When the barium iron oxide Ba<sub>2</sub>Fe<sub>2</sub>O<sub>5</sub> [R-3m, no. 166] is calculated with r2SCAN, the total magnetic moment per atom is 0.00 μB per atom.
When the cesium radium uranium oxide Cs<sub>4</sub>RaU<sub>3</sub>O<sub>12</sub> [Im-3, no. 204] is calculated with r2SCAN, the total magnetic moment per atom is 0.00 μB per atom.
We ran r2SCAN on intermetallic LiVNi<sub>4</sub>Ga<sub>4</sub> [R-3m, no. 166] and found that its total magnetic moment per atom is 0.00 μB per atom.
When Nb<sub>2</sub>Br<sub>7</sub>Cl [Cc, no. 9] is calculated with r²SCAN+D4, the total magnetic moment per atom is 0.00 μB per atom.
We ran r2SCAN on Ce<sub>2</sub>Fe<sub>4</sub>SiP<sub>3</sub> [P4mm, no. 99] (remark: the magnetic order is undecided) and found that its total magnetic moment per atom is 0.11 μB per atom.
We ran r2SCAN on intermetallic CoNi<sub>2</sub>Pt [I4/mmm, no. 139] and found that its total magnetic moment per atom is 0.97 μB per atom.
We ran PBEsol on TiMo2C2 [R-3m] and found that its total magnetic moment per atom is 0.00 μB per atom.
We ran r2SCAN on the zirconium iridium silicide Zr<sub>2</sub>Ir<sub>3</sub>Si [R-3m, no. 166] and found that its total magnetic moment per atom is 0.00 μB per atom.
When irarsite (IrAsS) [P2<sub>1</sub>3, no. 198] is calculated with r2SCAN, the total magnetic moment per atom is 0.00 μB per atom.
We ran r2SCAN on HfNi6Si [P4/mmm] and found that its total magnetic moment per atom is 0.00 μB per atom.
When Mo<sub>3</sub>Se<sub>2</sub>I<sub>2</sub> [R3, no. 146] is calculated with r2SCAN, the total magnetic moment per atom is 0.00 μB per atom.
We ran PBE on Ni2FeGa [Fm-3m] and found that its total magnetic moment per atom is 0.84 μB per atom. In the lab, Ni2FeGa (orthorhombic martensite) shows a saturation moment per atom of 0.792 μB (5 K).
We ran r2SCAN on intermetallic NaIr<sub>4</sub>Ga<sub>2</sub> [P4<sub>2</sub>/mnm, no. 136] and found that its total magnetic moment per atom is 0.22 μB per atom.
When intermetallic LiPd<sub>2</sub>Tl [Fm-3m, no. 225] is calculated with PBE, the total magnetic moment per atom is 0.00 μB per atom.
We ran r2SCAN on AuGeAs [C2, no. 5] and found that its total magnetic moment per atom is 0.00 μB per atom.
We ran r²SCAN+rVV10 on SrCd<sub>2</sub>TeO<sub>6</sub> [Pc, no. 7] and found that its total magnetic moment per atom is 0.00 μB per atom.